{"compound": "Zn3TeS2", "space_group": "Cmc2_1, #36", "method": "HSE", "mean distance from S to its 4 nearest neighbours [Å]": 2.366}
{"compound": "Mg6SeSTe4", "space_group": "Cm, #8", "method": "HSE", "mean distance from S to its 4 nearest neighbours [Å]": 2.493, "mean distance from Se to its 4 nearest neighbours [Å]": 2.598}
{"compound": "Cu2HgGeTe3S", "space_group": "Cm", "method": "r²SCAN", "mean distance from S to its 4 nearest neighbours [Å]": 2.390, "mean distance from Te to its 4 nearest neighbours [Å]": 2.656}
{"compound": "ordered Zn0.4Cd0.6Se0.1S0.1Te0.8", "space_group": "P1, #1", "method": "GGA-PBEsol", "mean distance from S to its 4 nearest neighbours [Å]": 2.509}
{"compound": "ordered ZnS0.6Se0.4", "space_group": "C2, #5", "method": "GGA-PBEsol", "mean distance from S to its 4 nearest neighbours [Å]": 2.326}
{"compound": "ordered Cu2CdSiTe1.5S2.5", "space_group": "Pm, #6", "method": "HSE", "mean distance from S to its 4 nearest neighbours [Å]": 2.373, "mean distance from Te to its 4 nearest neighbours [Å]": 2.608}
{"compound": "Mg2NiS3O", "space_group": "Amm2, #38", "method": "r²SCAN", "mean distance from S to its 4 nearest neighbours [Å]": 2.457}
{"compound": "Cd6Te3S2Se", "space_group": "Cm", "method": "r²SCAN", "mean distance from S to its 4 nearest neighbours [Å]": 2.582, "mean distance from Te to its 4 nearest neighbours [Å]": 2.817}
{"compound": "LiCd2GaSeS3", "space_group": "Cm, #8", "method": "GGA-PBEsol", "mean distance from S to its 4 nearest neighbours [Å]": 2.448, "mean distance from Se to its 4 nearest neighbours [Å]": 2.547}
{"compound": "Cu2ZnGa2S5", "space_group": "Cm, #8", "method": "r²SCAN", "mean distance from S to its 4 nearest neighbours [Å]": 2.303}
{"compound": "Mg4Hg6Te5S3Se2", "space_group": "C2", "method": "HSE", "mean distance from S to its 4 nearest neighbours [Å]": 2.594, "mean distance from Te to its 4 nearest neighbours [Å]": 2.796}
{"compound": "Sc8Te3S5Se2", "space_group": "P1", "method": "r²SCAN", "mean distance from S to its 4 nearest neighbours [Å]": 2.618}
{"compound": "Sn4Se3S2", "space_group": "Cm", "method": "r²SCAN", "mean distance from S to its 4 nearest neighbours [Å]": 2.806, "mean distance from Se to its 4 nearest neighbours [Å]": 2.865}
{"compound": "Ag2HgGeS2Te2", "space_group": "C2, #5", "method": "GGA-PBEsol", "mean distance from S to its 4 nearest neighbours [Å]": 2.468}
{"compound": "ordered Sn2HgSeS0.5Te1.5", "space_group": "Pm, #6", "method": "HSE", "mean distance from S to its 4 nearest neighbours [Å]": 2.726, "mean distance from Se to its 4 nearest neighbours [Å]": 2.902}
{"compound": "LuScCu2O2SeS", "space_group": "Imm2, #44", "method": "r²SCAN", "mean distance from S to its 4 nearest neighbours [Å]": 2.404}
{"compound": "Cu2CdSiTe3S", "space_group": "Pc, #7", "method": "HSE", "mean distance from S to its 4 nearest neighbours [Å]": 2.363, "mean distance from Te to its 4 nearest neighbours [Å]": 2.643}
{"compound": "Cu2HgGeTeS3", "space_group": "Cm, #8", "method": "r²SCAN", "mean distance from S to its 4 nearest neighbours [Å]": 2.380, "mean distance from Te to its 4 nearest neighbours [Å]": 2.617}
{"compound": "AgGaSeS", "space_group": "Pc, #7", "method": "HSE", "mean distance from S to its 4 nearest neighbours [Å]": 2.436, "mean distance from Se to its 4 nearest neighbours [Å]": 2.543}
{"compound": "Li3Hg2In3SeS7", "space_group": "P1, #1", "method": "HSE", "mean distance from S to its 4 nearest neighbours [Å]": 2.490}
{"compound": "MgCd3Zn2S6", "space_group": "Cm, #8", "method": "HSE", "mean distance from S to its 4 nearest neighbours [Å]": 2.469}
{"compound": "ordered Li2TlAlSe0.5S3.5", "space_group": "P1, #1", "method": "GGA-PBEsol", "mean distance from S to its 4 nearest neighbours [Å]": 2.417}
{"compound": "ordered Cd0.8Zn0.2Se0.4S0.4Te0.2", "space_group": "C2, #5", "method": "r²SCAN", "mean distance from S to its 4 nearest neighbours [Å]": 2.523, "mean distance from Se to its 4 nearest neighbours [Å]": 2.612}
{"compound": "ordered Mg0.25Zn0.75Se0.375S0.125Te0.5", "space_group": "Fmm2, #42", "method": "HSE", "mean distance from S to its 4 nearest neighbours [Å]": 2.412}
{"compound": "ordered Cd0.6Zn0.4Se0.6S0.4", "space_group": "Cm, #8", "method": "HSE", "mean distance from S to its 4 nearest neighbours [Å]": 2.472}
{"compound": "ordered Cu2MgSi0.5Ge0.5Se3.5S0.5", "space_group": "Pm, #6", "method": "HSE", "mean distance from S to its 4 nearest neighbours [Å]": 2.327, "mean distance from Se to its 4 nearest neighbours [Å]": 2.450}
{"compound": "Cu4Ge2Se5S", "space_group": "P1", "method": "r²SCAN", "mean distance from S to its 4 nearest neighbours [Å]": 2.331}
{"compound": "ordered Cu2SiSe0.5S2.5", "space_group": "Cm, #8", "method": "HSE", "mean distance from S to its 4 nearest neighbours [Å]": 2.267, "mean distance from Se to its 4 nearest neighbours [Å]": 2.402}
{"compound": "GeCr2VSeS5", "space_group": "P1", "method": "GGA-PBEsol", "mean distance from S to its 4 nearest neighbours [Å]": 2.415}